Calculated properties

With LDA + Kubo-Greenwood on PBEsol geometries, we obtain for randomly placed Ir atoms on W sites in W (Im-3m, no. 229) (12.0 defects per 100 lattice sites, static lattice, directionally averaged) a residual resistivity of 49.2 μΩ cm and a residual resistivity per defect concentration of 4.1 μΩ cm per % of sites.

With PBEsol + Kubo-Greenwood, we obtain for randomly placed W atoms on Mo sites in Mo (Im-3m, no. 229) (6.0 defects per 100 lattice sites, static lattice, directionally averaged) (remark: the extrapolation to zero broadening is over 20% unsure; may be somewhat high, as the method gives the perfect crystal a resistivity too; spin-orbit coupling, which is left out, would probably raise it) a residual resistivity of 0.37 μΩ cm and a residual resistivity per defect concentration of 0.062 μΩ cm per % of sites.